[r²SCAN+rVV10] C5H9NO6P2S [P-1]: electron effective mass for density of states calculations = 11 m0, effective density of states in the conduction band at 300 K = 8.7e+20 cm^-3, energy distance from the lowest conduction band to the next = 0.01 eV, hole effective mass = 7.5 m0, density of states effective mass of holes = 7.3 m0, effective density of states in the valence band at 300 K = 5e+20 cm^-3
[DFT (r2SCAN)] GeRh2Ta [No. 63]: bare plasma frequency ωpl = 3.75 eV, square root of the mean-square Fermi velocity = 5.14 ×10⁵ m/s, interconnect figure of merit ρλ = 18.5 ×10⁻¹⁶ Ω m², minimum plasma energy ħω_p = 2.37 eV, maximum plasma energy ħω_p = 4.60 eV, ρλ product along the best axis = 12.1 ×10⁻¹⁶ Ω m²
[DFT (r2SCAN)] YMgGa4 [Immm]: (ρλ)_max (worst transport axis) = 24.6 ×10⁻¹⁶ Ω m²
[DFT (r2SCAN)] Ge2Sc3 [No. 127] (remark: metallic, and in good metals electrons carry most of the heat): Wiedemann–Franz estimate of κe at T = 300 K = 11 W/m-K, B/G ratio = 1.60, longitudinal wave velocity = 6.02 km/s, sound velocity vT (shear mode) = 3.52 km/s, average sound speed v_avg = 3.90 km/s, Debye temperature TD = 428 K, minimum lattice thermal conductivity κ_min = 0.99 W/m-K
[DFT (r2SCAN)] In3Pt2Y2 [No. 12]: mean Bader atomic volume of yttrium = 16.2 Å3, mean Bader atomic volume of platinum = 27.4 Å3, mean Bader atomic volume of indium = 22.6 Å3
[DFT (r2SCAN)] AuLa3Sn3 [No. 12]: ⟨q_Bader⟩(La) = 1.37 e, ⟨q_Bader⟩(Au) = -1.21 e, ⟨q_Bader⟩(Sn) = -0.97 e
[DFT (r2SCAN)] VFeRh4Zn2 [P4/mmm]: DOS at EF = 0.21 per eV per atom
[DFT (r2SCAN)] Au4In2Y3 [No. 38]: elastic stiffness constant C11 = 110 GPa, elastic stiffness constant C12 = 78.2 GPa, elastic stiffness constant C13 = 77.5 GPa, elastic stiffness constant C22 = 151 GPa, elastic stiffness constant C23 = 74.2 GPa, elastic stiffness constant C33 = 146 GPa
[r²SCAN shifted to the HSE06 gap] two-layer pseudowollastonite (CaSiO3) [C2/c]: refractive index for 589 nm light polarised parallel to the b-axis = 1.63, refractive index n at 5° from [100] (λ = 589 nm) = 1.63, refractive index at 589 nm nearly normal to the ab plane = 1.66 [experimental value: refractive index = 1.61 (pseudowollastonite, at 589 nm, in the basal plane)]
[DFT (r2SCAN)] Sr2MgHfS5 [Cmc21]: zz component of the Mg electric-field-gradient tensor in its principal axis system = 2.27 ×10²¹ V/m², ηQ(Mg) = 0.72, absolute value of eQV_zz/h at the magnesium nucleus = 10.9 MHz, highest NQR transition frequency for Mg = 3.02 MHz, zz component of the Hf electric-field-gradient tensor in its principal axis system = -15.2 ×10²¹ V/m², ηQ(Hf) = 0.64
[r²SCAN+rVV10] strontium bromide [No. 62]: band gap pressure coefficient = 77.3 meV/GPa, computed slope of Eg versus the natural logarithm of volume = -1.77 eV, computed direct band gap deformation potential ∂Eg,dir/∂ln V = -1.77 eV, hydrostatic bulk modulus = 22.9 GPa
[DFT (r2SCAN)] Au3CdRb4 [No. 25]: partial DOS of Au 5d states at EF per eV and Au atom = 0.013, partial DOS of Cd 4d states at EF per eV and Cd atom = 0.002